Simulation summary

Compound  System  Functional  Quadrupole coupling eQVzz/h of ¹⁴N [MHz]  Net spin on the atom (in its Voronoi cell) [electrons]
beta-Si3N4  silicon–nitrogen divacancy (Vac_Si–Vac_N), charge 0, spin 1/2, on the N site with 3 Si at a mean 1.73 Å, about Cs symmetry, nucleus: N with 2 Si at 1.71 Å, with the most spin  r²SCAN on HSE06 geometries  3.86  0.689